Computed values

Q: What does PET-OMAD-S (machine-learned potential) give for W3Ge (Pm-3n)?
A: The compression modulus is 255 GPa.

Task: estimate the GGA-PBEsol result for ZrPt2Ga (P4_2/mmc).
Answer: compression modulus 189 GPa

Q: What does SevenNet-0 (machine-learned potential) give for LaY2O4 (Cmcm) (on the lattice of LaSc2O4)?
A: The compression modulus is 216 GPa.

Q: What does GGA-PBEsol give for 3C-BaRuO3 (at 12 GPa) (remark: doubtful)?
A: The compression modulus is 238 GPa.

Task: estimate the r²SCAN result for rock-salt YO.
Answer: compression modulus 156 GPa

Task: estimate the PET-OMat-S (machine-learned potential) result for Ni7Si (P-6m2).
Answer: compression modulus 207 GPa

Q: What does r²SCAN give for Cs2PdF6 (Fm-3m)?
A: The compression modulus is 19 GPa.

Task: estimate the MACE-MPA-0 (machine-learned potential) result for HgFeRh4Al2 (P4/mmm).
Answer: compression modulus 188 GPa

Q: What does GGA-PBEsol give for PdFe5B2 (Immm)?
A: The compression modulus is 217 GPa.

Task: estimate the PET-OMat-S (machine-learned potential) result for Co3Zn2Si (P-3m1).
Answer: compression modulus 185 GPa

Q: What does PET-OMAD-S (machine-learned potential) give for V3Te (I-42m)?
A: The compression modulus is 162 GPa.

Q: What does EAM (force field) give for Co3PtNi2 (P2/m)?
A: The compression modulus is 186 GPa.